crystal & space group & system & theory & remark & principal value of A(⁴⁷Ti) with the smallest magnitude [MHz] & ⁴⁷Ti principal hyperfine coupling constant (intermediate in magnitude) [MHz] & largest-magnitude principal value of the ⁴⁷Ti hyperfine tensor [MHz] & core spin-polarisation contribution to the ⁴⁷Ti Fermi contact term [MHz] \\
\hline
rutile TiO2 & P42/mnm & Pd on Ti's site, charge +1, spin 1/2, about C1 symmetry, nucleus: Ti with 6 O at 1.89 to 2.04 Å, 4.57 Å from the atom with the most spin & DFT-HSE06 & hardly checked against measurements for such a metal; a lower, rearranged state exists & -0.23 & -0.23 & -0.64 & -0.03 \\